DFT results

Compound	Space group	Case	Method	Remark	Result	experimental value
delta-FeSe	-	Sb on the Se site, substituted fraction x = 1/16	GGA-PBE	-	cell parameter a 3.848 Å; unit cell dimension c 5.017 Å; mean dopant–neighbour distance over the 6 closest atoms 2.640 Å; atomic volume change ΔΩ/Ω_0 1.177 %	-
Cs	P63/mmc	-	r2SCAN+D3(BJ)	-	DOS near E_F (about ±0.2 eV) 1.173 states/eV per atom; average Fermi velocity 5.444 10⁵ m/s	-
GaAlAs2 (gallium aluminum arsenide)	Pmn2_1, no. 31	(100) facet, 12.2 Å thick layer	LDA	doubtful: it includes the strain energy of another functional's geometry	surface energy per unit area 0.85 J/m²	-
HfTe2 (hafnium telluride)	P-3m1, no. 164	two-dimensional crystal, 3 layers thick	PW91	-	DOS near E_F (about ±0.2 eV) 0.285 states/eV per atom	-
HfZrSnSe6 (hafnium zirconium tin selenide)	P3m1, no. 156	Te on the Se site (site 6 of 6), substituted fraction x = 1/24	PBE+D3(BJ)	-	substitution energy 0.82 eV	-
Al2PAs	Cm	Zn substituting for Al (next to 1 As and 3 P), under -3.6% of biaxial strain in the (11-20) plane ({110} on the underlying cubic axes), 1 in 18	r²SCAN	doubtful: it includes the strain energy of another functional's geometry	substitution energy 1.50 eV	-
Zr3PtSe8 (zirconium platinum selenide)	-	two-dimensional crystal	GGA-PBEsol	doubtful: the cell and its end members may not have kept one structure	E_mix (reference: PtSe2 and ZrSe2 sheets of the same type) 83.78 meV per atom	-
AgBr	F-43m	-	GGA-PBE	-	cell parameter a 6.310 Å; density 4.965 g cm⁻³; average nearest-neighbor distance 2.732 Å; avg. distance from Ag to its 4 NNs 2.732 Å	AgBr (cubic, Fm-3m): density = 6473 kg/m³ (293 K)
Al3AsPSb	P3m1, no. 156	-	r²SCAN	-	calculated largest E_g near the Fermi energy 0.739 eV; calculated energy gap between occupied and unoccupied states 0.739 eV	-
BrMoTe4	P-1, no. 2	two-dimensional crystal, thickness 1 layer	HSE06	-	calculated minimum direct energy gap 1.644 eV	-
InN (indium nitride)	-	(10-10) facet, 15.5 Å thick layer	GGA-PBE	-	average nearest-neighbor distance 2.143 Å; z_max − z_min of the slab's atomic positions 13.45 Å; smallest interatomic separation 2.060 Å	-
(001)-oriented Ge surface	-	13.0 Å slab, dangling bonds saturated with H	r²SCAN	doubtful: it includes the strain energy of another functional's geometry	surface energy referenced to the bulk and molecular H2 0.625 J/m²	-
Li2MnCl4 (lithium manganese chloride)	Fmmm, no. 69	-	revPBE	-	highest spin moment of any atom 4.558 μB	-
CoNiSi4 (cobalt nickel silicide)	C2/m, no. 12	(001) facet, 12.9 Å thick layer	LDA	doubtful: it includes the strain energy of another functional's geometry	surface energy per unit area 2.18 J/m²	-
GeSi3	P3m1	As substituting for Ge, under -1.5% of biaxial strain in the (0001) plane, 1 in 9	GGA-PBE	doubtful	net spin magnetic moment per cell 0.022 μB; highest spin moment of any atom 0.001 μB	-
BeO (beryllium oxide)	P4_2/mnm, no. 136	neutral Be vacancy, O-rich limit, 32-atom supercell	GGA-PBEsol	-	defect formation enthalpy ΔH_f 3.27 eV	-
SeTe3TiZr	Pm, no. 6	-	PBE+D3(BJ)	-	DOS near E_F (about ±0.4 eV) 0.386 states/eV per atom	-
ScAlN2 (scandium aluminum nitride)	P4/mmm, no. 123	-	LDA	-	atomic volume 9.7 A^3/atom	-
InAlN2	Pmn21	-	LDA	-	calculated bandgap 1.13 eV	Al0.5In0.5N (alloy, wurtzite, P63mc): optical gap = 2.56 eV (film, sputtered on sapphire, degenerate n-type 10^20-10^21 cm-3, Burstein-Moss shifted)
In12Te15Se	R3m	-	r2SCAN+rVV10	-	DOS near E_F (about ±0.4 eV) 0.222 states/eV per atom	-
GeHfSiTi	P1, no. 1	neutral Ge vacancy (next to 3 Hf, 2 Si and 4 Ti), periodic cell with 32 atoms	GGA-PBEsol	-	DOS near E_F (about ±0.4 eV) 0.496 states/eV per atom	-
Pd-Ni compound PdNi	P-6m2, no. 187	(11-20) facet, 8.0 Å thick layer	r²SCAN	-	DOS near E_F (about ±0.2 eV) 0.924 states/eV per atom; spin polarization near the Fermi level -70.75 %; highest spin moment of any atom 1.074 μB	-
(001)-oriented scheelite-type CaMoO4 surface	-	11.6 Å thick layer	MS2	-	electron affinity 4.18 eV	-
Pt2GeSi	Pmn21	(100) surface, 9.1 Å film	rSCAN	doubtful: it includes the strain energy of another functional's geometry	surface energy per unit area 1.36 J/m²	-